Computed values

Compound  Space group  System  observed  Functional  Remark  Computed electronic band gap [eV]
Cu₃SbS₄  P4̄3m  -  Cu3SbS4 (famatinite, I-42m): band gap 0.74 eV (298 K)  TM  -  0.00
SrMgPdSnGe  C222₁  -  -  HSE06  -  0.00
IrRu  R3̄m  -  -  HISS+SOC  -  0.00
BaCu3O4  Cmmm  +4.5% uniaxial strain along [001]  -  sX-LDA  doubtful  2.85
bismuth vanadium tetraoxide  C2/m  -  -  r²SCAN0  -  4.77
WNb₃C₃  R3m  -  -  HSE12s  -  0.00
FeMn₃B₂  Fmm2  (001) in-plane biaxial strain of +2%  -  HSE06  -  0.00
Ge₇STe₆  R3̄m  constrained to the Sn₇STe₆ lattice  -  HSE06  -  1.05